{"formula": "BaSrO2", "sg": "Pmma", "xc": "DFT (r2SCAN)", "remark": "doubtful: two programs disagree under PBEsol", "mixing enthalpy with respect to P63/mmc BaO and P63/mmc SrO [meV/atom]": 41.89}